| crystal | symmetry | functional | result |
|---|---|---|---|
| orthorhombic BeSiN₂ | Pna2₁, #33 | PBEsol, with the gap widened to HSE06's | electronic part of the relative permittivity after widening the bandgap to that of HSE06 4.1; static relative permittivity εr with the bandgap opened to match HSE06 8.3 |
| Mg2VN3 | Cmc21 | r2SCAN+rVV10 | D_calc 3.29 g/cm³; energy above the lowest-energy combination of other phases -100 meV/atom; cohesive energy of the solid 5.02 eV atom⁻¹ |